Calculated properties

According to DFT (r2SCAN), mode I cleavage on (001) in tetragonal SiO₂ [P4₁2₁2] (α-cristobalite structure, cut between atomic planes 0.79 Å apart, with O outermost on both sides) has a traction (at a rigid opening of 0.15 Å) of 30.4 GPa, a traction (at a rigid opening of 0.3 Å) of 44.8 GPa, a traction (at a rigid opening of 0.45 Å) of 49.2 GPa, a traction (at a rigid opening of 0.6 Å) of 47.8 GPa, a traction (at a rigid opening of 0.8 Å) of 41.7 GPa and a traction (at a rigid opening of 1.05 Å) of 32.0 GPa. According to DFT (r2SCAN), cleavage through a sheet of Cr on Ru sites in the (0001) plane of Ru [P63/mmc] (3.95 Cr per nm² or 1 per 4 primitive cells of the plane, neutral cell, cut between atomic planes 2.13 Å apart) (remark: r2SCAN probably overstates the clean faces' magnetism) has a traction (at a rigid opening of 2.2 Å) of 7.74 GPa. According to DFT (r2SCAN), cleavage through a sheet of Al on Si sites in the (001) plane of MoSi2 [I4/mmm] (C11b structure, 2.44 Al per nm² or 1 per 4 primitive cells of the plane, neutral cell, cut between atomic planes 1.33 Å apart, with Si outermost on both sides) has a traction (at a rigid opening of 2.2 Å) of 5.66 GPa.